{"formula": "Ge-doped wurtzite GaN with Ge on 6.25% of cation sites and charge-compensating vacancies on 2.08% of cation sites", "case": "stress-free, one quasi-random Ga44Ge3N48 cell", "xc": "LDA", "remark": "not checked against measurements", "static dielectric constant perpendicular to c at fixed strain": 9.95, "c-axis static dielectric constant, strain-clamped": 10.87}
{"formula": "bilayer of H-WSTe (S-W-Te from the bottom) on MoSe2 in AbA AbA stacking", "case": "sites lettered from the bottom, anions in capitals, strained to a common lattice", "xc": "HSE06-D3(BJ) on r2SCAN+rVV10 geometries", "remark": "not checked against measurements; sensitive to the layer spacing, which this method didn't relax", "E − E(AbA BcB) [meV per unit cell]": 146.87}
{"formula": "c-silicon", "case": "Ag at a substitutional site (AgSi), charge 0, spin 1/2, about Cs symmetry, nucleus: Si with 4 Si at 2.35 to 2.37 Å, 2.35 Å from the atom with the most spin, mean of 2 alike", "xc": "HSE", "remark": "not the lowest state that a search found; not HSE06's ground state; may be spin-contaminated; sensitive to the k-mesh; rough, as it's sensitive to the k-mesh; the isotropic part lacks core polarization", "smallest-magnitude principal value of the ²⁹Si hyperfine tensor [MHz]": 14.4, "middle principal silicon-29 HFC value by magnitude [MHz]": 15.6, "silicon-29 hyperfine interaction along the principal axis of strongest coupling [MHz]": 24.4}
{"formula": "gas-phase dissociative ionization e⁻ + SiMe2(SMe) → SiMe2⁺ + SMe + 2 e⁻", "xc": "ωB97M-V//ωB97X-D3(BJ)", "remark": "not checked against measurements", "0 K thermochemical limit for the reaction [eV]": 10.30}